First-principles data

The (10-10) surface of Mg3N2 in P63/mmc (6.0 Å film) was studied in DFT-HSE06, where its average nearest-neighbor distance ⟨dNN⟩ equals 2.026 Å, its film thickness (nucleus to nucleus) equals 4.642 Å and its shortest interatomic distance d_min equals 1.917 Å.